TiTaSi4 [Amm2], (010) surface, 7.1 Å film
functional: PBE
density of states N(E) averaged over approximately EF ± 0.2 eV: 0.477 states/eV per atom

Ni2Cu3, (001) film, about 12 Å thick ({110} on the underlying cubic axes)
functional: vdW-DF-C09
remark: doubtful
density of states N(E) averaged over approximately EF ± 0.2 eV: 0.872 states/eV per atom

pyrite-type palladium diselenide, (100) surface plane, 12.4 Å film
functional: PBE
density of states N(E) averaged over approximately EF ± 0.2 eV: 0.465 states/eV per atom

ordered Zr0.5Ti0.5Ge [R-3m], (11-20) surface plane, 3.8 Å film
functional: PBE
density of states N(E) averaged over approximately EF ± 0.2 eV: 0.917 states/eV per atom

delta′-niobium(III) nitride [P63/mmc]
functional: LDA
density of states N(E) averaged over approximately EF ± 0.2 eV: 0.212 states/eV per atom
Fermi velocity averaged over the Fermi surface: 4.526 10⁵ m/s

Fe1 Ni1 Pt2 [Pmmm]
functional: PBE
density of states N(E) averaged over approximately EF ± 0.2 eV: 1.015 states/eV per atom
Fermi velocity averaged over the Fermi surface: 3.223 10⁵ m/s
spin polarization near the Fermi level: -40.11 %
maximum site-projected spin moment: 3.023 Bohr magnetons

Al1 As1 Pd1 Ti1 [Pmn21], (100) surface plane, 3.6 Å film
functional: LDA
density of states N(E) averaged over approximately EF ± 0.2 eV: 0.785 states/eV per atom

HfCu [Pm-3m], (110) surface, 11.3 Å film
functional: PBE
density of states N(E) averaged over approximately EF ± 0.2 eV: 1.322 states/eV per atom